compound	symmetry	case	functional	remark	result
amorphous In-Ga-Zn oxide (In:Ga:Zn = 2:3:1)	-	In atom (bonded to 6 O; 3.91 Å from the defect) at an O vacancy (charge 0; the missing O was bonded to 2 In and 2 Ga; nearest metals Ga at 1.7 Å, In at 1.9 Å, Ga at 2.6 Å, In at 2.7 Å and Ga at 3.6 Å)	DFT-r2SCAN	not checked against measurements; a learned potential made the glass; with the core hole its sign may differ	initial-state contribution to the In 1s binding energy shift from the average over In atoms in the defect-free film -0.10 eV; defect-induced initial-state shift in the In 1s binding energy of the same atom -0.02 eV
monoclinic HfO2	P21/c	complex formed by a substitutional In impurity at the Hf site and a substitutional Ti impurity at the Hf site, charge 0, spin 1/2, about C1 symmetry, nucleus: Ti with 7 O at 1.89 to 2.27 Å, part of the defect, 2.05 Å from the atom with the most spin	DFT-HSE06	transition-metal guests' couplings missed their lab check; a lower, rearranged state exists; the orbital term is left out, and may be large	⁴⁷Ti anisotropic hyperfine coupling b (A∥ = a + 2b) -0.25 MHz
α-Al2O3	R-3c	complex formed by a substitutional Ge impurity at the Al site and a substitutional La impurity at the Al site, charge 0, spin 1/2, about C1 symmetry, nucleus: Al with 6 O at 1.80 to 2.01 Å, 3.03 Å from the atom with the most spin	r²SCAN on HSE06 geometries	this charge is never the stable one; the isotropic part lacks core polarization	²⁷Al isotropic hyperfine coupling constant -3.97 MHz; ²⁷Al dipolar hyperfine coupling b (A∥ = a_iso + 2b) 0.47 MHz
transition state of the gas-phase silylation Ir(acac)(CO)2 + Si2Cl6 → Ir(SiCl3)(CO)2 + SiCl3OC(CH3)(CHC(CH3)(O))	-	singlet path; acac: acetylacetonate	ωB97X-D3(BJ)	-	magnitude of ν_imag 90 1/cm; length of the additional Ir-Cl bond between the two reactants 2.37 Å; Ir-Cl Mayer bond order (extra bond between the reactants) 0.55; Hirshfeld fragment charge (first reactant) 0.25 e
amorphous Ga-Zn mixed oxide with a molar Ga-to-Zn ratio of 2:1	-	O atom (bonded to 2 Ga and 1 Zn; to 2 Ga and 2 Zn without the defect; 3.72 Å from the defect) at an O vacancy (charge +2; the missing O was bonded to 2 Ga and 1 Zn; nearest metals Zn at 2.4 Å, Ga at 2.5 Å, Ga at 2.8 Å, Ga at 2.9 Å and Zn at 3.3 Å)	DFT-r2SCAN	not checked against measurements; a learned potential made the glass; without the cell's charged background, about 0.2 eV higher per unit of positive charge; with the core hole its sign may differ	initial-state contribution to the O 1s binding energy shift from the average over O atoms in the defect-free film 0.67 eV; defect-induced initial-state shift in the O 1s binding energy of the same atom 0.39 eV
a 4-atom Mg cluster on bare NiAl(110)	-	lowest form found, unreacted with the surface	r²SCAN+rVV10	this method missed its lab check	Eb = [n E_adatom/slab − E_cluster/slab − (n − 1) E_slab]/n 0.01 eV; detachment energy of one atom to an isolated adatom 0.12 eV; formation energy per atom relative to the bulk metal -0.25 eV; E_bind per atom, free-atom reference (positive = stable) 2.06 eV; reaction energy for dissociation into adsorbed fragments of 2 and 2 atoms 0.17 eV
amorphous In-Ga oxide (In:Ga = 2:1)	-	In atom (bonded to 6 O at 2.06 to 2.26 Å), defect-free, quenched sample 3	DFT-r2SCAN	such values missed their lab check, which had only other elements; a learned potential made the glass	¹¹⁵In quadrupolar coupling constant C_Q -188 MHz; η (EFG) 0.34
F migration toward the Si/Ti-terminated (210) face of TiSi from just beneath it	-	axes b < c < a, the most weakly bound atom of an adsorbed layer of 10.3 F atoms/nm² (10 per cell), with the others left on the surface, from its most stable site 2.15 to 4.3 Å deep to that up to 2.15 Å deep	RPBE on rescaled rev-vdW-DF2 geometries	not checked against measurements; not the effective barrier, as the route passes a lower minimum that would trap the atom	energy of the saddle point relative to the starting site, without zero-point energy 0.66 eV
gas-phase dissociative electron attachment e⁻ + MgCp(NEt2) → MgCp⁻ + NEt2	-	-	B2GP-PLYP-D3(BJ)//ωB97X-D3(BJ)	not checked against measurements	reaction threshold energy from thermochemistry at 0 K 2.10 eV
reaction W(C6H6)* + O* → W* + cyclo[CH(O)CHCHCHCHCH]* on W(110)	-	-	RPBE//rev-vdW-DF2	an adsorbate's ring lies on the surface, and has nearly left its metal; the barrier may be far too high, as the path may not begin at the reactant's lowest pose; only an estimate, as no saddle converged	activation barrier from reactants adsorbed at infinite separation 2.52 eV
zinc-blende InP	F-43m	Be on In's site next to N on P's site, charge +2, Cs symmetry, local vibrational mode: the 7th highest of 9 found about its light atoms, in a phonon gap	DFT-r2SCAN	-	fraction of the mode's kinetic energy on a P atom 1.62 Å from the defect's N atom 0.19; greater of the fractional contributions to the mode kinetic energy from the 2 P neighbours 2.16 Å away from the Be of the defect 0.18; squared amplitude of the normalised mass-weighted eigenvector on a P atom 2.16 Å from the defect Be, smaller of 2 such values 0.18; mode kinetic energy fraction on the defect N 0.14; mode kinetic energy fraction on the defect Be 0.08; normalised kinetic energy distribution (KED) weight of the In atom contributing more to the mode out of 2 nearby 0.03
V_In near the Al2O3/In0.5Ga0.5As(110) interface	-	2.6 Å into the In0.5Ga0.5As from interface 2, the lower (110) face of In0.5Ga0.5As against Al2O3, at a site bonded to 4 As	TASK	one site in one model; includes a wider rearrangement of the stack; the carrier is trapped on other atoms nearby; the defect moves or rebonds away from this site; not converged with the cell's size; an unsure charge correction; the same calculation in HSE06 missed its lab check	disproportionation energy U_eff for 2 D^q → D^(q+1) + D^(q−1), q = -1 2.85 eV
non-crystalline In–Ga–Zn oxide with [In]:[Ga]:[Zn] = 2:1:3	-	In atom (bonded to 5 O; to 6 O without the defect; 3.80 Å from the defect) at interstitial H (charge -1; as a hydroxyl; nearest metals In at 2.3 Å, In at 2.5 Å, Zn at 2.5 Å, Zn at 2.6 Å and Zn at 2.7 Å)	DFT-r2SCAN	not checked against measurements; a learned potential made the glass; metals trap two of the electrons, and in HSE06 such forms are almost never as stable as charge +1; without the cell's charged background, about 0.2 eV higher per unit of positive charge; with the core hole its sign may differ	initial-state contribution to the In 1s binding energy shift from the average over In atoms in the defect-free film 0.10 eV; defect-induced initial-state shift in the In 1s binding energy of the same atom -0.03 eV
bare Ir(111)	-	ordered monolayer of the phosphonic acid C11H23O3P (R-PO(OH)2 → RPO3H* + ½ H2, R = undec-10-enyl), 3.93 molecules per nm², 1 per cell	r²SCAN+rVV10 on rev-vdW-DF2 geometries	this kind of calculation missed its lab check; such changes were mostly too negative	overlayer-induced change in work function ΔW -1.82 eV
the gas-phase dissociative electron attachment e⁻ + VCl3(NiPr2) → VCl3 + NiPr2⁻	-	-	PBE0-D3(BJ)//ωB97X-D3(BJ)	not checked against measurements	reaction threshold energy from thermochemistry at 0 K 2.11 eV
Hf(OH)4(H2O)2 + C5H2F6O2 = Hf(C5HF6O2)(OH)3(H2O) + 2 H2O (aqueous)	-	ligand, in any protonation state: hexafluoroacetylacetonate	LC-ωPBE-D3(BJ)/SMD//B3LYP-D4 with no outer waters	not checked against measurements, and ωB97M-V/SMD's mean absolute error on binding constants is 9.3 log units	log10 equilibrium constant (25 °C) 10.8